Formula & Symmetry & System & Method & Remark & ¹⁷O A_iso [MHz] & ¹⁷O anisotropic hfi parameter (A∥ − a)/2 [MHz] & CQ(¹⁷O) [MHz] & Asymmetry parameter η & Spin-up minus spin-down electron count in the atom's Voronoi cell [electrons] \\
\hline
quartz (O₂Si) & P3₂21 & Si vacancy (V_Si), charge -1, spin 1/2, about C1 symmetry, nucleus: O with 2 Si at 1.60 to 1.78 Å, part of the defect, 3.0 Å from the atom with the most spin & HSE06 & this charge is never the stable one & 0.17 & -0.36 & -7.09 & 0.25 & 0.000 \\